Calculations on the reaction Ir(EtCp)(cod)(g) + 39/2 H2(g) → Ir(s) + 15 CH4(g) (cod: 1,5-cyclooctadiene) with rev-vdW-DF2 (remark: this method missed its lab check, putting depositions too far uphill) yield a reaction energy (electronic) of -15.39 eV, a reaction Gibbs energy at 200 °C with all gaseous species at partial pressures of 1 bar of -10.68 eV, a reaction Gibbs energy at 300 °C with all gaseous species at partial pressures of 1 bar of -10.27 eV and a reaction Gibbs energy at 400 °C with all gaseous species at partial pressures of 1 bar of -9.79 eV.

With optB88-vdW//rev-vdW-DF2, we obtain for the reaction RuOF4(g) + 1/3 Al(CH3)3(g) → Ru(s) + 1/3 AlF3(g) + CF2O(g) + H2(g) + HF(g) (remark: this method missed its lab check, putting depositions too far uphill) a reaction energy (electronic) of -3.65 eV, a reaction Gibbs energy at 200 °C with all gaseous species at partial pressures of 1 bar of -4.95 eV, a reaction Gibbs energy at 300 °C with all gaseous species at partial pressures of 1 bar of -5.18 eV and a reaction Gibbs energy at 400 °C with all gaseous species at partial pressures of 1 bar of -5.41 eV.